First-principles data

1. aqueous hydrolysis of the Si–O bond in the Al silicate model cluster SiF$_{3}$-OAl(OH)$_{2}$(H$_{2}$O) with the assistance of H$_{3}$PO$_{4}$, with 3 extra explicit water molecules and 1 M etchant, via an associative route: ωB97M-V/C-PCM//B3LYP-D4 (remark: this method missed its lab check; includes the metal's uptake of water; the metal may hold too few waters; forms with a further bridge, which can be much lower, were left out) G$_{rel}$ of the reactant complex (RC) at 25 °C, with the infinitely separated reactants set to zero -29.8 kJ/mol, activation free energy ΔG‡ from the isolated reactants to TS1 at 25 °C (H transfer with formation of the Si-O bond) -16.7 kJ/mol, Gibbs free energy of the first intermediate (adduct) relative to the separated reactants at 25 °C -27.4 kJ/mol, free energy of the second transition state (Si–O bond formation and hydrogen transfer) with respect to the isolated reactants at 25 °C 26.5 kJ/mol, free energy of intermediate 2 (an adduct) with respect to the isolated reactants at 25 °C -24.8 kJ/mol, ΔG(INT3, adduct) vs. separated reactants at 25 °C -15.0 kJ/mol